DFT results

When gaseous RhCp(CO)(PH3) (name: carbonyl(cyclopentadienyl)(phosphine)rhodium) is calculated with ωB97X-D3(BJ), the Rh Hirshfeld charge is 0.14 e, the sum of Hirshfeld atomic charges over the C5H5 ligand is -0.13 e, the net Hirshfeld charge on coordinated CO is -0.13 e and the phosphine ligand charge (Hirshfeld) is 0.12 e.

When gaseous RhBr4⁻ (triplet, anion of: rhodium tetrabromide) is calculated with ωB97X-D3(BJ) (remark: a ground state's spin is unsure), the Rh Hirshfeld charge is 0.29 e, the charge on each bromine atom by Hirshfeld partitioning is -0.32 e, the integrated spin density on the Rh atom (Hirshfeld partitioning) is 1.45 and the Hirshfeld N<sub>α</sub> − N<sub>β</sub> for each Br atom is 0.14.

When gaseous Rh(thd)(CO)2⁻ (doublet, anion of: dicarbonyl(2,2,6,6-tetramethyl-3,5-heptanedionato)rhodium) is calculated with ωB97X-D3(BJ), the Rh Hirshfeld charge is 0.14 e, the Hirshfeld charge on the 2,2,6,6-tetramethyl-3,5-heptanedionato ligand is -0.59 e, the net charge on each carbonyl ligand from Hirshfeld population analysis is -0.28 e, the integrated spin density on the Rh atom (Hirshfeld partitioning) is 0.49, the Hirshfeld spin population on the 2,2,6,6-tetramethyl-3,5-heptanedionato ligand is 0.09 and the net spin population on each carbon monoxide ligand by Hirshfeld partitioning is 0.21.

We ran ωB97X-D3(BJ) on gaseous Rh(acac)(C4H6) (name: (acetylacetonato)(butadiene)rhodium) and found that its Rh Hirshfeld charge is 0.34 e, its Hirshfeld charge on the acac ligand is -0.27 e and its Hirshfeld charge on the butadiene ligand is -0.07 e.